Calculated properties

Formula  Space group  System  Theory  Remark  Result
Ca3PdCu  -  (010) film, thickness t ≈ 8 Å (ordered-cell indices), Sr substitution at the outermost Ca sites  DFT-PBEsol  -  DOS within ~0.2 eV of E_F 0.577 states/eV per atom
Fe2Al  I4_1/amd, #141  (001)-oriented surface, film 16.7 angstroms in thickness  DFT-HSE06  -  DOS within ~0.2 eV of E_F 0.291 states/eV per atom; spin polarization P close to the Fermi level -24.46 %; largest single-site spin moment (m_max) 2.970 μ_B
Ba8AuAg3  R-3m, #166  neutral point defect V_Ag, 24-site supercell, all Δμ = 0 relative to the elemental phases  mBEEF  doubtful: it includes the strain energy of another functional's geometry  formation energy E_f 0.54 eV
In3Ga5Se4S4  Pm  sheet, 1 layer  HSE06+D3(BJ)  -  theoretical E_g 2.62 eV